Simulation summary

Formula; Symmetry; Case; Functional; Remark; Result
monoclinic hafnium dioxide; P2_1/c; C-on-O substitution adjacent to a Zr-on-Hf substitution, charge +3, spin 1/2, on the O site with 3 Hf at a mean 2.08 Å, about C1 symmetry, nucleus: Hf with 6 O at 2.03 to 2.28 Å and 1 C at 2.45 Å, 2.45 Å from the atom with the most spin; DD-PBE0 on HSE06 geometries; the isotropic part lacks core polarization; "isotropic hyperfine coupling constant of ¹⁷⁷Hf 60.4 MHz; dipolar ¹⁷⁷Hf hyperfine coupling constant T (A∥ = a_iso + 2T) 6.87 MHz"
reaction Ru(tmm)(CO)3* → Ru(tmm)(CO)2* + CO* on Ru(10-15) precovered with 8.9 CO per nm²; -; 1.69 nm² cell, tmm: trimethylenemethane; harmonic transition-state theory on RPBE//rev-vdW-DF2; may be too fast, as any rise to the separated fragments isn't counted; log10(reaction probability per collision from the gas) at 300 °C, site blocking by the layer ignored -23.3
β-gallia; -; Zn-on-Ga substitution adjacent to H at an interstitial site, charge +1, spin 1/2, on the Ga site with 4 O at a mean 1.84 Å, about C1 symmetry, nucleus: Ga with 4 O at 1.82 to 1.87 Å, 3.25 Å from the atom with the most spin; PBEsol on HSE06 geometries; the isotropic part lacks core polarization; "⁶⁹Ga isotropic hyperfine coupling -25.6 MHz; ⁶⁹Ga anisotropic hyperfine parameter b (A∥ = a + 2b) 0.74 MHz"
bilayer of GaSe-type Ga2SSe (S-Ga-Ga-Se from the bottom) on SnS2 midway between AbC AbbA and AbC BccB stacking; -; sites lettered from the bottom, anions in capitals, strained to a common lattice; rev-vdW-DF2; not checked against measurements; electrostatic potential difference (vacuum above minus vacuum below) 317.8 mV
Si–O scission by 2 HF(aq) in the Si(OSiH3)2(OH)-OH cluster representing SiO2; -; 3 further explicit waters, etchant at 1 mol/L, its parts already together, associative path; LC-ωPBE-D3(BJ)/SMD//B3LYP-D4; this method missed its lab check; "relative Gibbs energy of the pre-reactive complex (25 °C, separated reactants as zero) 27.8 kJ mol⁻¹; ΔG‡(TS1) vs. separated reactants (Si–F formation + H transfer, 25 °C) 66.1 kJ mol⁻¹; Gibbs free energy at 25 °C of adduct intermediate Int1 referenced to the infinitely separated reactants 48.7 kJ mol⁻¹; relative Gibbs energy of the adduct INT2 (25 °C, separated reactants as zero) 33.6 kJ mol⁻¹; relative Gibbs energy of TS3 (Si-O scission, 25 °C, separated reactants = 0) 43.0 kJ mol⁻¹; G_rel of the product complex (25 °C, reference: infinitely separated reactants) 9.9 kJ mol⁻¹"
ZrO2/SiO2 on Si(001); -; "Si atom (bonded to 3 O at 1.62 to 1.66 Å and 1 Si at 2.51 Å; 1.2 Å from the defect's centre; 2.5 Å into the amorphous SiO2 from the Si/SiO2 interface at the channel's upper face) at an O vacancy (charge 0; 2.2 Å into the amorphous SiO2 from the Si/SiO2 interface at the channel's upper face) in a stack"; PBEsol ΔSCF on HSE06 geometries; "atoms' shifts narrowly missed their lab check; one small model of the interface; the frozen core made Si's shifts 12% too large in test molecules; includes this model's interface dipole"; "Si 2p CLS vs. the average BE inside defect-free Si 2.78 eV; Si 2p binding energy shift due to initial-state effects, relative to the line averaged over the silicon interior before the defect is introduced 1.34 eV; final-state contribution to the Si 2p core-level shift relative to the mean line inside defect-free Si 1.44 eV"
Ge(111) with a full monolayer of atomic H in atop positions; -; ordered monolayer of the alkyne C8H6 (Ge-H* + R-C≡CH → Ge-CH=CHR*, R = phenyl), 3.61 molecules per nm², 2 per cell; BEEF-vdW on rev-vdW-DF2 geometries; not checked against measurements; ΔE_rxn per molecule (vs uncoated surface + gas, negative if favourable) -2.08 eV
wurtzite zinc(II) oxide; -; C-on-O substitution, charge +4, C relaxed off the site, like an interstitial beside a vacancy; HSE06 (partly with r2SCAN force constants) + T-matrix; "not checked against measurements; the defect's scattering is probably a little low; a charged defect's resonance can depend on the cell's size; from a small supercell, whose images affect the defect strongly; rough, as an atom is too loosely held to be harmonic; the force constants are rough"; frequency of the lowest phonon-scattering resonance, sharp or broad, determined from scattering phase shifts 1.1 THz
alpha-aluminium oxide; R-3c; Cl-on-O substitution adjacent to a Zr-on-Al substitution, charge 0, spin 1, about C1 symmetry, nucleus: Al with 5 O at 1.77 to 2.04 Å and 1 Cl at 2.11 Å, 4.0 Å from the atom with the most spin; HSE06; "the ground state is unsure; the isotropic part lacks core polarization"; "principal ²⁷Al hyperfine coupling of smallest magnitude 32.8 MHz; intermediate-magnitude principal component of A(²⁷Al) 32.9 MHz; largest-magnitude principal component of A(²⁷Al) 37.9 MHz"
Si-doped AlSb (F-43m, 2.7×10²⁰ cm⁻³, 1.56% of Sb sites substituted); -; periodic array of neutral dopants, at the undoped r2SCAN+rVV10 lattice, no spin-orbit coupling; r2SCAN; not checked against measurements; number of free holes per dopant atom 1
Ir; Fm-3m; cleavage through a sheet of Hf on Ir sites in the (111) plane, 3.91 Hf per nm² or 1 per 4 primitive cells of the plane, neutral cell, cut between atomic planes 2.22 Å apart, with Hf in the crystal before cleaving; r2SCAN; -; "Bader charge on Hf 1.83 e; minimum Hf-Ir distance 2.718 Å; expansion perpendicular to the sheet 0.12 Å"
hexagonal gallium(III) nitride; P6_3mc; Ca substituting for Ga at a c-type threading screw dislocation (TSD), Burgers vector [0001], line along [0001], lowest core structure found, one defect per 10.4 Å of line; dielectric-dependent r2SCAN hybrid on r2SCAN geometries; the same calculation in r2SCAN missed its lab check in Si; dislocation binding energy with the Fermi level at the middle of the band gap, positive if attractive, defect charge -1 in the bulk and 0 at the dislocation core 1.99 eV